Simulation summary

| Formula | Space group | System | Functional | Remark | Result |
|---|---|---|---|---|---|
| double perovskite Tl₂NiMnO₆ | - | - | r²SCAN+U | - | calculated VBM–CBM gap 0.81 eV |
| Ca₂Zr₇O₁₆ | #2 | - | DFT-r2SCAN | - | net magnetization 0.00 μB per atom |
| terbium metaborate (TbB₃O₆) | #29 | - | DFT-r2SCAN | - | crystallographic density D_x 5.65 g/cm³; formation energy with respect to competing phases 39 meV/atom |
| MgSc₃CO₃ | #221 | - | DFT-r2SCAN | - | crystallographic density D_x 4.09 g/cm³; formation energy with respect to competing phases 85 meV/atom; cohesive energy E_c 6.31 eV/atom; D(E_F) 0.16 per eV per atom |
| DySi₃O | #164 | - | DFT-HSE06 | 4f levels left out | calculated VBM–CBM gap 1.16 eV |
| Ca₃Al₂Sb₄ | #122 | - | DFT-HSE06 | - | calculated VBM–CBM gap 0.58 eV |
| Y₂Bi₃Te | #129 | (001) surface plane, terminated at a different atomic plane | r²SCAN+rVV10 | - | WF 4.48 eV |
| Ca₄SnO₅ | #87 | - | DFT-HSE06 | - | calculated VBM–CBM gap 2.58 eV |
| Hf3Ni3Sb4 | I-43d | - | HSEsol | - | calculated minimum direct band gap 1.02 eV; crystallographic density D_x 11.13 g/cm³; formation energy with respect to competing phases -8 meV/atom |
| KBiS2 | R-3m | - | r²SCAN+rVV10 | - | K_0 45 GPa |
| DyInI₃Br | #14 | - | r²SCAN+rVV10 | 4f moments left out | net magnetization 0.00 μB per atom |
| MgZrIrGa | #147 | - | DFT-r2SCAN | - | rigidity modulus 35 GPa; elastic modulus 94 GPa |